Simulation summary

Pd on the Si site (site 3 of 3) in moissanite-6H (SiC) (1 out of 24) was studied in mBEEF (remark: doubtful: it includes the strain energy of another functional's geometry), where its substitutional energy equals 5.12 eV.
Bi on the Te site in RuSeTe (#14) (1 out of 8) was studied in HSE (remark: doubtful: it includes the strain energy of another functional's geometry), where its substitutional energy equals 1.44 eV.
Within r²SCAN+SOC, Sn on the Si site in Co2AlSi2 (#164) (1 out of 18) (remark: doubtful: it includes the strain energy of another functional's geometry) is found to have a substitutional energy of 1.64 eV.
Within MACE-MPA-0 (machine-learned potential), Ba on the Rb site in RbKAuSb (#11) (1 out of 8) is found to have a substitutional energy of -0.54 eV.
Si on the Al site (next to 2 As and 2 P) in Ga3Al4P2As5 (#119) (1 out of 8) was studied in HSE (remark: doubtful: it includes the strain energy of another functional's geometry), where its substitutional energy equals 2.19 eV.
K substituting for Ca (site 1 of 2) in Ca2RuAgO6 (R3) (1 in 14) was studied in r²SCAN+D3(BJ)-ATM, where its substitutional energy equals 4.48 eV.
Pb on the Mg site in MgTi3C (#221) (1 out of 7) was studied in MS0 (remark: doubtful: it includes the strain energy of another functional's geometry), where its substitutional energy equals -1.22 eV.
Y on the Sc site in C15 ScAl2 (1 out of 8) was studied in AM05 (remark: doubtful: it includes the strain energy of another functional's geometry), where its substitutional energy equals -0.09 eV.
Within r²SCAN+SOC, Sn on the Sb site (site 3 of 3) in La2Ir3AgSb4 (#21) (1 out of 12) (remark: doubtful: it includes the strain energy of another functional's geometry) is found to have a substitutional energy of 0.29 eV.
N on the C site (site 5 of 6) in TiMo3Si2C6 (#156) (1 out of 24) was studied in GAM (remark: doubtful: it includes the strain energy of another functional's geometry), where its substitutional energy equals -1.16 eV.
Within MACE-MPA-0 (machine-learned potential), Sb on the Sn site in Sn2GeSiO8 (#5) (1 out of 4) (remark: doubtful: it relaxed to a cell whose proportions differ from the given one's by over 8%) is found to have a substitutional energy of 0.64 eV.
Ge on the Sb site in InAl3P2Sb2 (#35) (1 out of 8) was studied in LDA (remark: doubtful: it includes the strain energy of another functional's geometry), where its substitutional energy equals 0.73 eV.
Zn on the Ga site in Y2Ir3Ga (#166) (1 out of 4) was studied in GGA-PBEsol, where its substitutional energy equals 0.70 eV.
Cu on the Ga site in wurtzite GaP (1 out of 18) was studied in GGA-PBEsol (remark: doubtful: it includes the strain energy of another functional's geometry), where its substitutional energy equals 1.89 eV.
Within SevenNet-0 (machine-learned potential), Pt on the Pd site (site 2 of 4) in Pd9Cu2Bi (#123) (1 out of 18) is found to have a substitutional energy of -0.15 eV.
Br on the S site (next to 2 Sn and 1 Ti) in ZrTiSn2S8 (#10) (1 out of 16) was studied in vdW-DF (remark: doubtful: it includes the strain energy of another functional's geometry), where its substitutional energy equals -0.97 eV.
Within r²SCAN, P on the O site (next to 2 Pt and 1 Ti) in TiPtO4 (#109) (1 out of 24) is found to have a substitutional energy of 3.66 eV.
Si on the Sn site in hexagonal Mn3Sn (1 out of 6) was studied in r²SCAN, where its substitutional energy equals -0.07 eV.
Within r²SCAN, Zr on the Ti site in TiNb5 (#12) (1 out of 4) is found to have a substitutional energy of 0.25 eV.
Within LDA, Ga on the Pb site (site 5 of 5) in Pb5Sn2Se2Te5 (#8) (1 out of 15) (remark: doubtful: it includes the strain energy of another functional's geometry) is found to have a substitutional energy of 0.57 eV.
Within SevenNet-l3i5+D3(BJ) (machine-learned potential), Cs on the Rb site in α-RbN3 (#140) (1 out of 8) is found to have a substitutional energy of 0.01 eV.
Within r²SCAN, P on the Se site in fischesserite (Ag3AuSe2) (1 out of 8) is found to have a substitutional energy of 1.02 eV.
As substituting for S in In2S3 (R-3c) (1 in 18) was studied in r²SCAN+D3(BJ), where its substitutional energy equals 2.44 eV.
Zr substituting for Ta (11-fold site) in Ta5Cu4Ge4 (P-1) (1 in 10) was studied in PET-MAD-S 1.6 (machine-learned potential), where its substitutional energy equals -1.08 eV.
Within r²SCAN+SOC, Cl on the S site in NiAs-type NbS (1 out of 18) is found to have a substitutional energy of 1.70 eV.
Ge on the Sn site (8-fold site) in In5Ga2Sn4 (#12) (1 out of 12) was studied in HSE, where its substitutional energy equals 0.30 eV.
Within HSE, Sn substituting for Zn in Sc4Ru2ZnGa (R-3m) (1 in 4) (remark: doubtful: it includes the strain energy of another functional's geometry) is found to have a substitutional energy of -0.18 eV.
Ta on the W site in NbW3CN3 (#187) (1 out of 9) was studied in PET-MAD-S 1.6 (machine-learned potential), where its substitutional energy equals -2.01 eV.
Ba on the Rb site in Rb2PdI6 (#225) (1 out of 8) was studied in r²SCAN (remark: doubtful), where its substitutional energy equals -2.78 eV.
Y substituting for Hf in Hf2S (P63/mmc) (1 in 16) was studied in GGA-PBEsol, where its substitutional energy equals 0.10 eV.
Pd on the Zr site in CdI2-type ZrTe2 (1 out of 9) was studied in r²SCAN+rVV10, where its substitutional energy equals 3.14 eV.
Within HSE, Pb on the As site (5-fold site) in LaAs5 (#11) (1 out of 30) (remark: doubtful: it includes the strain energy of another functional's geometry) is found to have a substitutional energy of 0.76 eV.